Computed values

* reaction ScCp3* → ScCp2* + (Cp)* on Al/Sc-terminated Al3Sc(111) precovered with 6.9 CH3 per nm², simulation cell of 2.03 nm² in the surface plane: rev-vdW-DF2 (remark: this method missed its lab check on clean surfaces' barriers; the surface itself rearranges; the layer rearranges into a higher form than its reference, and a lower one may exist; only an estimate, as no saddle converged) reaction barrier measured from the adsorbed reactant 0.74 eV
* the reaction SiH2Cl2* → SiHCl2* + H* on Ni-terminated δ-Ni2Si(100) (axes b < a < c) precovered with 5.7 Cl per nm², 1.05 nm² cell: r2SCAN+rVV10//rev-vdW-DF2 (remark: the same calculation in rev-vdW-DF2 missed its lab check on clean surfaces' barriers; the layer rearranges into a higher form than its reference, and a lower one may exist) reaction barrier measured from the adsorbed reactant 0.38 eV, Ea,rev (from separately adsorbed products) 0.63 eV
* decomposition of surface-bound N₂O to surface-bound NO and N on Ir(111) with 2.9 coadsorbed CH₂CHCH₂ per nm², simulation cell of 1.03 nm² in the surface plane: rev-vdW-DF2 (remark: this method missed its lab check on clean surfaces' barriers; the barrier may be far too high, as the path may not begin at the reactant's lowest pose) reaction barrier measured from the adsorbed reactant 0.76 eV, Ea,rev (from separately adsorbed products) 1.91 eV, Ea,app (from the gas-phase reactant) -0.22 eV, change in transition-state energy from the clean surface, with both energies relative to the gas 0.03 eV
* elementary step CH₄* → CH₃* + H* on the CH₃-precovered (5.4 per nm²) Si-terminated CoSi₂(111) surface, simulation cell of 1.12 nm² in the surface plane: r2SCAN+rVV10//rev-vdW-DF2 (remark: the same calculation in rev-vdW-DF2 missed its lab check on clean surfaces' barriers; the surface itself rearranges) reaction barrier measured from the adsorbed reactant 1.31 eV, Ea,app (from the gas-phase reactant) 1.15 eV, change in transition-state energy from the clean surface, with both energies relative to the gas 0.14 eV
* reaction Co(acac)3* → Co(CH3C(O)CHC(CH2)O)(acac)2* + H* on Co/Si-terminated CoSi(100) precovered with 14.1 Si per nm², 1.56 nm² cell, acac: acetylacetonate: optB88-vdW//rev-vdW-DF2 (remark: the same calculation in rev-vdW-DF2 missed its lab check on clean surfaces' barriers; the surface itself rearranges) reaction barrier measured from the adsorbed reactant 1.13 eV, Ea,app (from the gas-phase reactant) -0.06 eV, change in transition-state energy from the clean surface, with both energies relative to the gas 1.44 eV
* breakdown of SiCl₂(CH₃)₂ already adsorbed on copper (111) into SiCl₂CH₃* and CH₃*: rev-vdW-DF2 (remark: this method missed its lab check) reaction barrier measured from the adsorbed reactant 2.52 eV, Ea,app (from the gas-phase reactant) 2.10 eV
* decomposition of surface-bound CH₃CH₂I to surface-bound CH₃CHI and H on Ru(0001) with 5.9 coadsorbed CH₃ per nm², simulation cell of 1.02 nm² in the surface plane: RPBE//rev-vdW-DF2 (remark: the barrier may be too high, as the path starts above the reactants' lowest state) reaction barrier measured from the adsorbed reactant 1.49 eV
* reaction Ru(C6H6)(chd)* → Ru(C6H6)* + chd* on Al-terminated RuAl(100) precovered with 4.3 C2H5 per nm², 1.61 nm² cell, chd: 1,3-cyclohexadiene: rev-vdW-DF2 (remark: this method missed its lab check on clean surfaces' barriers; only an estimate, as no saddle converged) reaction barrier measured from the adsorbed reactant 5.25 eV, Ea,app (from the gas-phase reactant) 4.73 eV
* surface reaction SiH₂Cl₂* → SiHCl₂* + H* on CsCl-type RuSi (110), Ru/Si-terminated, carrying 7.2 Cl per nm² beforehand, simulation cell of 0.97 nm² in the surface plane: r2SCAN+rVV10//rev-vdW-DF2 (remark: the same calculation in rev-vdW-DF2 missed its lab check on clean surfaces' barriers; the layer rearranges into a higher form than its reference, and a lower one may exist; the surface itself rearranges) reaction barrier measured from the adsorbed reactant 0.46 eV
* AlCl–I bond-breaking step AlClI* → AlCl* + I* on Al-terminated D023-ZrAl₃(110): optB88-vdW//rev-vdW-DF2 (remark: the same calculation in rev-vdW-DF2 missed its lab check) reaction barrier measured from the adsorbed reactant 0.13 eV
* the reaction Ni(tmeda)Cl2* → Ni(tmeda)Cl* + Cl* on Al/Ni-terminated NiAl(110) precovered with 5.5 C2H5 per nm², 1.64 nm² cell, tmeda: tetramethylethylenediamine: RPBE//rev-vdW-DF2 (remark: the layer has a lower arrangement that the search missed; the saddle has no imaginary mode on a rigid slab; the layer rearranges into a higher form than its reference, and a lower one may exist; the search may have missed a lower arrangement of the layer; may be bound too weakly, as this method favours another spin; the reactant is unbound in this method, so this means little) reaction barrier measured from the adsorbed reactant 0.17 eV
* reaction Mo(C₆H₆)₂* → Mo(C₆H₆)* + C₆H₆* on Si-terminated tetragonal MoSi₂(112) precovered with 15.7 Si per nm², simulation cell of 1.65 nm² in the surface plane: optB88-vdW//rev-vdW-DF2 (remark: the same calculation in rev-vdW-DF2 missed its lab check on clean surfaces' barriers; the search may have missed a lower arrangement of the layer; the layer is metastable; the path may rise further; only an estimate, as no saddle converged) reaction barrier measured from the adsorbed reactant 0.33 eV, Ea,app (from the gas-phase reactant) -0.93 eV
* reaction NiCp(NO)* → Ni(Cp)* + NO* on Ni/Si-terminated NiSi(111) precovered with 7.8 Ni per nm², simulation cell of 1.16 nm² in the surface plane: rev-vdW-DF2 (remark: this method missed its lab check on clean surfaces' barriers) reaction barrier measured from the adsorbed reactant 0.44 eV, Ea,app (from the gas-phase reactant) -2.82 eV
* elementary step Al(Me-amd)(CH₃)* → Al(CH₃)* + Me-amd* on the Co(0001) surface, Me-amd: N,N'-dimethylacetamidinate: RPBE//rev-vdW-DF2 reaction barrier measured from the adsorbed reactant 0.41 eV
* the reaction Rh(EtCp)(chd)* → Rh(cyclo[C(CHCH3)CHCHCHCH])(chd)* + H* on Rh(100), chd: 1,3-cyclohexadiene: rev-vdW-DF2 (remark: this method missed its lab check) reaction barrier measured from the adsorbed reactant 0.27 eV, Ea,app (from the gas-phase reactant) -1.59 eV
* the reaction Ni(tmeda)Cl* → NiCl* + tmeda* on Al-terminated Ni2Al3(10-11), tmeda: tetramethylethylenediamine: RPBE//rev-vdW-DF2 (remark: the saddle is mainly another motion than the bond's breaking) reaction barrier measured from the adsorbed reactant 0.60 eV
* the reaction HI* → H* + I* on Al/Cu-terminated η2-CuAl(001) (axes b < c < a): r2SCAN+rVV10//rev-vdW-DF2 (remark: the same calculation in rev-vdW-DF2 missed its lab check; the saddle is mainly another motion than the bond's breaking) reaction barrier measured from the adsorbed reactant 0.06 eV, Ea,app (from the gas-phase reactant) -0.32 eV
* *CH₃CH(CH₃)OH → *CH₃CH(CH₂)OH + *H on Mo(110) predosed with chlorine to 8.0 atoms nm⁻², simulation cell of 1.12 nm² in the surface plane: r2SCAN+rVV10//rev-vdW-DF2 (remark: the same calculation in rev-vdW-DF2 missed its lab check on clean surfaces' barriers; the layer rearranges into a higher form than its reference, and a lower one may exist; the barrier may be too high, as the path starts above the reactants' lowest state) reaction barrier measured from the adsorbed reactant 1.55 eV
* CHCCHC* → CCHCC* + H* step on a θ-CuAl₂(101) slab with mixed Al/Cu termination: optB88-vdW//rev-vdW-DF2 (remark: the same calculation in rev-vdW-DF2 missed its lab check) reaction barrier measured from the adsorbed reactant 1.61 eV
* elementary step SiH₃N(CH₃)₂* → N(CH₃)₂* + SiH₃* over the Si termination of Mo₃Si(110) in the presence of preadsorbed oxygen (16.3 atoms/nm²), simulation cell of 1.35 nm² in the surface plane: r2SCAN+rVV10//rev-vdW-DF2 (remark: the same calculation in rev-vdW-DF2 missed its lab check on clean surfaces' barriers; the surface itself rearranges; the layer rearranges into a lower form than its reference; it may split as it lands; the barrier may be too high, as the path starts above the reactants' lowest state; counts from the reactant's rearranged layer; the top may be too high, as its layer is in a higher form than the reactant's; the search may have missed a lower arrangement of the layer; may include a further rebuilding of the surface) reaction barrier measured from the adsorbed reactant 2.48 eV
* reaction Hf(CH3O)(MeCp)2(CH3)* → Hf(CH3O)(MeCp)(CH3)* + (MeCp)* on Si-terminated HfSi(210) (axes b < c < a): optB88-vdW//rev-vdW-DF2 (remark: the same calculation in rev-vdW-DF2 missed its lab check; DFT didn't follow the whole path) reaction barrier measured from the adsorbed reactant 0.94 eV, Ea,app (from the gas-phase reactant) -1.10 eV
* HfH(NH₂)Cl₂* → HfHCl₂* + NH₂* on Hf/N-terminated HfN(100): RPBE//rev-vdW-DF2 reaction barrier measured from the adsorbed reactant 1.59 eV
* Mo(NH₃)Cl₅* dissociation to Mo(NH₂)Cl₅* and H* on the Mo/N termination of β-Mo₂N(001): rev-vdW-DF2 (remark: this method missed its lab check; the path may rise further; only an estimate, as no saddle converged) reaction barrier measured from the adsorbed reactant 0.64 eV
* reaction HCl* → Cl* + H* on Al/Rh-terminated RhAl(110) precovered with 8.9 O per nm², simulation cell of 1.01 nm² in the surface plane: r2SCAN+rVV10//rev-vdW-DF2 (remark: the same calculation in rev-vdW-DF2 missed its lab check on clean surfaces' barriers; the surface itself rearranges; an adsorbed state may be short-lived; only a state on top of the layer, and a chemisorbed one may have been missed; the saddle has no imaginary mode on a rigid slab; may include a further rebuilding of the surface; the top lies below the separated reactants or products) reaction barrier measured from the adsorbed reactant -0.07 eV
* dissociation of adsorbed SiHCl₃ into SiCl₃* and H* on Si-terminated WSi₂(112) (tetragonal phase) bearing 9.6 CO per nm², simulation cell of 1.24 nm² in the surface plane: optB88-vdW//rev-vdW-DF2 (remark: the same calculation in rev-vdW-DF2 missed its lab check on clean surfaces' barriers; the surface itself rearranges; the layer rearranges into a lower form than its reference; the layer has a lower arrangement that the search missed; the barrier may be far too high, as the path may not begin at the reactant's lowest pose; the saddle has no imaginary mode on a rigid slab; a structure isn't fully relaxed; counts from the reactant's rearranged layer; the top may be too high, as its layer is in a higher form than the reactant's; the search may have missed a lower arrangement of the layer; may include a further rebuilding of the surface; the layer is metastable; the saddle is mainly another motion than the bond's breaking) reaction barrier measured from the adsorbed reactant 1.69 eV